Calculated properties

Compound, Case, Method, Remark, "Trap energy ET − EV for the 0/-1 transition, with respect to the In0.5Ga0.5As valence band [eV]"
V_Ga near the Al2O3/In0.5Ga0.5As(001) interface with As termination, "site 5.4 Å inside In0.5Ga0.5As from interface 1, where the upper (001) face of In0.5Ga0.5As, terminated by As, meets Al2O3, with 4 As nearest neighbours", r2SCAN, one site in one model; a metastable level in HSE06; the defect moves or rebonds away from this site; not converged with the cell's size; the same calculation in HSE06 missed its lab check, 0.19